ωB97M-V/SMD//B3LYP-D4 predicts that Ga(NH2)2(NH3)–NHGa(NH2)2(NH3) in an aqueous environment (dash indicates the target bond, before onset of attack) has a Ga–N(leaving group) Wiberg bond index of 0.47, a net atomic charge of the gallium centre from intrinsic atomic orbitals of 1.19 e, an IAO partial charge of the leaving nitrogen atom of -0.95 e, a highest occupied molecular orbital (HOMO) energy of -8.627 eV and a lowest unoccupied molecular orbital (LUMO) energy (state may be diffuse) of 0.492 eV. ωB97M-V/SMD//B3LYP-D4 predicts that GaCl2(H2O)–NH2 in an aqueous environment (dash indicates the target bond, before onset of attack) has a Ga–N(leaving group) Wiberg bond index of 0.48, a net atomic charge of the gallium centre from intrinsic atomic orbitals of 1.08 e, an IAO partial charge of the leaving nitrogen atom of -0.78 e, a highest occupied molecular orbital (HOMO) energy of -10.737 eV and a lowest unoccupied molecular orbital (LUMO) energy (state may be diffuse) of 0.388 eV.